Calculated properties

| formula | case | functional | remark | result |
|---|---|---|---|---|
| a Si dangling bond (backed by two Si and one O) near the interface of Al-doped HfO2/SiO2 on Si(001) | 0.6 Å into the Si from interface 1, the upper (001) face of Si against SiO2 | TASK | one site in one model; the same calculation in HSE06 failed its lab check | defect level (0/-1) above E_V of silicon 0.98 eV |
| SiO2 on a Si(111) substrate | Si dangling bond (backed by three Si, a centre of the Pb family) near the interface, in the silicon, 1.1 Å away from interface 1 | HSE | one site in one model; this method failed its lab check | defect level (+1/0) above E_V of silicon 0.15 eV; thermodynamic transition level (+1/0), energy below the conduction band minimum of Si 0.97 eV; (+1/0) charge transition level above the VBM of amorphous SiO2 3.65 eV; trap level (+1/0) below E_C of a-SiO2 3.82 eV; defect level (0/-1) above E_V of silicon 1.07 eV; thermodynamic transition level (0/-1), energy below the conduction band minimum of Si 0.06 eV |
| a Si vacancy near the interface of pseudomorphic Si0.5Ge0.5 on Si(001) | 2.0 Å into the Si from interface 1, at a site bonded to 4 Si | HSE | one site in one model; a metastable level; a nearby site is lower; a lower state of another sort isn't counted; this method missed its lab check | defect level (-1/-2) above E_V of silicon 0.71 eV; thermodynamic transition level (-1/-2), energy below the conduction band minimum of Si 0.42 eV |
| silicon vacancy (V_Si) in the vicinity of the Si(001)-Si3N4 interface | 3.8 Å from interface 2 into the Si, bonded to 4 Si atoms | HSE | one site in one model; one charge is only metastable; a nearby site is lower; a lower state of another sort isn't counted; includes a wider rearrangement of the stack; not converged with the cell's size; this method missed its lab check | defect level (+2/+1) above E_V of silicon -0.32 eV; thermodynamic transition level (+2/+1), energy below the conduction band minimum of Si 1.44 eV; (+2/+1) charge transition level above the VBM of amorphous Si3N4 1.09 eV; trap level (+2/+1) below E_C of a-Si3N4 3.35 eV |
| vacant O site near the junction of HfO2 with the (001) surface of Si | 0.3 Å into the amorphous HfO2 from interface 1, the upper (001) face of Si against HfO2 | r²SCAN | one site in one model; one charge is only metastable; the defect moves or rebonds away from this site; a nearby site is lower; a lower structure may be missing; the same calculation in HSE06 missed its lab check | defect level (+2/0) above E_V of silicon -0.31 eV |
| O vacancy with added F near the Si4O5N2/Si(001) interface | depth in a-Si4O5N2 = 0.3 Å, relative to interface 1 | HSE | one site in one model; this method missed its lab check | defect level (0/-1) above E_V of silicon 0.89 eV |
| near-interface Si dangling bond with three Si back-bonds at Si2N2O/Si(001) | in the silicon, 1.0 Å away from interface 2 | r²SCAN | one site in one model; the same calculation in HSE06 failed its lab check | defect level (0/-1) above E_V of silicon 0.67 eV |